Computed values

Compound  System  Theory  Remark  Lattice strain along a if the cell were freed [%]  Relaxed-cell strain along b [%]  c-axis strain εc for an unconstrained cell [%]  Solute lattice expansion coefficient (linear strain per solute number density) [Å3]  Calculated band gap change due to dopant-induced lattice strain alone [eV]
orthorhombic Pmc2₁ MgZnO₂ with Ta at 1.3×10²¹ cm⁻³ on 6.25% of Mg sites  ordered alloy, periodic array of neutral dopants, at the undoped r2SCAN lattice, site symmetry 1  r²SCAN  not checked against measurements; another form is close in energy, and other methods may prefer it  0.752  1.064  -0.182  4.11  -0.042